Calculated properties

r2SCAN + spin-orbit coupling gives Lu₂Zn₁₇ in #166 (relaxed using the r2SCAN functional) an average carrier speed at the Fermi level of 7.91 ×10⁵ m/s. r2SCAN gives an O atom (bonded to 1 Ga and 3 Zn; 2.68 Å from the defect) at interstitial H (charge -1; as H on metal; nearest metals Zn at 1.6 Å, Ga at 2.0 Å, Zn at 2.2 Å, Zn at 2.8 Å and Ga at 2.9 Å) in InGaZnO₄ quenched into the amorphous state at 3 K ps⁻¹ (remark: such values missed their lab check; a learned potential made the glass; usually not the lowest form at this charge) an oxygen-17 quadrupolar coupling C_Q of 2.00 MHz and a quadrupolar asymmetry parameter η_Q of 0.70. LAK on r2SCAN geometries gives a Zn atom (bonded to 5 O at 1.95 to 2.38 Å) in amorphous In-Ga-Zn-O (In:Ga:Zn = 1:1:4) (quenched structure 3, no defects) (remark: such values missed their lab check; a learned potential made the glass) a ⁶⁷Zn quadrupole coupling constant (C_Q) of 22.9 MHz. r2SCAN predicts that an O atom (bonded to 2 Ga and 1 Zn at 1.84 to 2.02 Å) in amorphous In-Ga-Zn-O (In:Ga:Zn = 2:2:1) (quenched structure 5, no defects) (remark: such values missed their lab check; a learned potential made the glass) has an oxygen-17 quadrupolar coupling C_Q of 5.61 MHz and a quadrupolar asymmetry parameter η_Q of 0.37. r2SCAN ΔSCF on r2SCAN+rVV10 geometries predicts that a C atom (in C2H9N2Si; bonded to 3 H and Si; one of 2 alike) of the adsorbed product of the step O-SiMe2(NMe2)* + N2H4 → O-SiMe2(NHNH2)* + HNMe2 (earlier: SiMe2(NMe2)2 binds at O-H and loses NMe2 as HNMe2) on α-cristobalite SiO₂(101) surface with 4.9 single silanol groups per nm² (coverage 0.61 × 10¹⁴ cm⁻²) (remark: its lab check passed, but had no case like this; the product may have lower forms) has a C 1s BE (vs. E_vac of the adsorbate-free surface, one-point calibration to experiment) of 290.07 eV. r2SCAN predicts that V_O defect in the interface region of a-Al₂O₃ on a-SiO₂ (0.5 Å deep in the a-Al₂O₃ layer measured from interface 2, bonded to 3 Al) (remark: one site in one model; includes a wider rearrangement of the stack; not converged with the cell's size; a lower structure may be missing; the same calculation in HSE06 missed its lab check) has an E_t − E_v (+2/0), a-Al₂O₃ of 2.62 eV. r2SCAN gives the 24 O atoms (those within 4 Å of the defect) at an O vacancy holding two H (charge 0; as two H on metals; the missing O was bonded to 4 In; nearest metals In at 2.3 Å, In at 2.6 Å, In at 2.6 Å, In at 2.8 Å and Zn at 3.0 Å) in indium zinc oxide (amorphous, 1 In per 2 Zn) (remark: not checked against measurements; a learned potential made the glass) an initial-state ⟨E_B(defect) − E_B(no defect)⟩ for the O 1s level of the same atoms of -0.08 eV. RPBE//rev-vdW-DF2 gives the formation of 2 carbon adatoms from surface-bound C2 on the tungsten (110) face (remark: not checked against measurements) a surface reaction energy ΔE, each adsorbate in its own cell of 0.37 eV. DLPNO-CCSD(T)/CBS//B3LYP-D4 plus ωB97M-V/SMD solvation predicts that the reaction of SiH(OH)₂-NHSiH₃ (SiN cluster model) with liquid water to break the Si-N bond (in neat water with 3 additional explicit waters, direct route without adduct formation) (remark: this method missed its lab check; the change with temperature is unreliable; ωB97M-V's Si-N barriers are far below those from measured etch rates) has a log10(k_Eyring/s⁻¹) per bond at 80 °C in pure water of -1.9 and a log10(k_Eyring/s⁻¹) per bond at 160 °C in pure water of -0.6. harmonic transition-state theory on rev-vdW-DF2 gives the surface reaction CHNH₂* → CHNH* + H* on the Al-terminated γ-TiAl(110) surface (remark: this method missed its lab check on barriers) a log10(k_1/s⁻¹), forward step, T = 200 °C of 4.4, a log10(k_1/s⁻¹), forward step, T = 300 °C of 5.9, a log10(k_1/s⁻¹), forward step, T = 400 °C of 6.9 and a lg(k_rev/s⁻¹) at 300 °C, site-normalised, unit coverages of -1.0. r2SCAN+rVV10 on rev-vdW-DF2 geometries gives an ordered monolayer of the alcohol C12H26O (R-OH → RO* + H*, R = dodecyl, H* on a surface anion) on bare (0001) surface of α-Al₂O₃ (5.11 molecules/nm², 1 per cell) (remark: not checked against measurements) a per-molecule reaction energy ΔE_r (from the uncoated surface and gaseous reactant, ΔE_r < 0 favorable) of -2.63 eV. transition-state theory on rev-vdW-DF2//r2SCAN+rVV10 predicts that the reaction [C6H5N]H* + Hf(NMe2)4 → [C6H5N]Hf(NMe2)3* + HNMe2 (Hf(NMe2)4 = tetrakis(dimethylamido)hafnium) at a full inhibitor layer of aniline (bound by aniline + OH* → C6H6N* + H2O; 2.7 per nm²) on amorphous TiO2 with 4.1 OH per nm² (1.46 nm² cell, gas at 10 Pa) (remark: not checked against measurements; one patch of a glass that a learned potential made; with estimated vibrations) has a log10 of the first-order rate constant for reaction of the adsorbed species, in s⁻¹, at 250 °C of -2.6.